Within r²SCAN, the (010) orthorhombic Ti2Mo3Si3 surface [Ibam] (film 9.7 angstroms in thickness) is found to have an electron work function of 4.58 eV.

the (001) orthorhombic Sc6Rh5Ge surface [Immm] (film 13.7 angstroms in thickness) was studied in r²SCAN, where its electron work function equals 3.79 eV.

the (100) tetragonal TiNi3Al4 surface [I4/mmm] (film 9.7 angstroms in thickness) was studied in HSEsol, where its electron work function equals 4.51 eV.

the (100) tetragonal GdOs2Si2 surface [I4/mmm] (film 4.1 angstroms in thickness) was studied in r²SCAN, where its electron work function equals 4.48 eV.

Sb incorporated on the W sublattice (Sb_W) in a sheet of WSe2 (1 of 12 replaced) was studied in DFT-LDA, where its electron work function equals 5.37 eV.

Within HSE, the (0001) surface of TaCo2Ni [R-3m] (6.2 Å film) (remark: doubtful) is found to have an electron work function of 4.73 eV.

Within HISS, a (100) film of ZrAgAl (about 11 Å thick, with Cu for the outermost Ag) is found to have an electron work function of 3.74 eV.

Within r²SCAN, the (110) cubic Ba2CaFeO6 surface [Fm-3m] (film 5.8 angstroms in thickness) is found to have an electron work function of 4.67 eV.

Within GGA-PBEsol, the (11-20) surface of PtPd2Au [C2/m] (8.3 Å film) is found to have an electron work function of 5.15 eV.

Within GGA-PBEsol, the (001) monoclinic RbSmC2O6 surface [C2/c] (film 10.0 angstroms in thickness) is found to have an electron work function of 5.40 eV.

Within r²SCAN, the (111) cubic Zr6In2N surface [Fm-3m] (film 5.1 angstroms in thickness) is found to have an electron work function of 4.16 eV.

Within GGA-PBEsol, the (0001) trigonal CuZnAs surface [P-3m1] (film 21.6 angstroms in thickness) is found to have an electron work function of 5.13 eV.

the (001) orthorhombic BiCoO3 surface [Pnma] (film 10.6 angstroms in thickness) was studied in DFT-LDA, where its electron work function equals 4.59 eV.

The (100) surface of Pt4Pd3Sb [I4/mmm] (9.9 Å film) was studied in r²SCAN, where its electron work function equals 5.10 eV.

Within MS0, the (110) tetragonal Ti3WRu2 surface [P4/mmm] (film 8.7 angstroms in thickness) is found to have an electron work function of 4.60 eV.

Within BLYP, the (11-20) hexagonal CrMo2CN2 surface [P-6m2] (film 7.0 angstroms in thickness) is found to have an electron work function of 3.92 eV.

Within r2SCAN+SOC, the (11-20) hexagonal Ti2InN surface [P63/mmc] (film 7.6 angstroms in thickness) is found to have an electron work function of 3.52 eV.

Within GGA-PBEsol, the (110) cubic PtNiAl2 surface [Fm-3m] (film 10.5 angstroms in thickness) is found to have an electron work function of 4.83 eV.

the (101) tetragonal MgHf4In5 surface [P4/mmm] (film 6.1 angstroms in thickness) was studied in HISS, where its electron work function equals 3.70 eV.

A (110) film of BaCaZn (about 11 Å thick, with La for the outermost Ba) was studied in r²SCAN, where its electron work function equals 3.03 eV.

the (100) tetragonal Ni2Si surface [P4/nmm] (film 11.9 angstroms in thickness) was studied in r2SCAN+rVV10, where its electron work function equals 4.83 eV. Experiment gives Ni2Si (Pnma) a work function of 4.94 eV.

Within DFT-LDA, the (101) tetragonal LaYAu4 surface [P4/mmm] (film 10.4 angstroms in thickness) is found to have an electron work function of 4.61 eV.

Within GGA-PBEsol, the (110) tetragonal Pd4P surface [I41/a] (film 7.2 angstroms in thickness) is found to have an electron work function of 4.86 eV.

the (110) tetragonal TiPt surface [P4/mmm] (film 5.9 angstroms in thickness) was studied in GGA-PBEsol, where its electron work function equals 4.47 eV.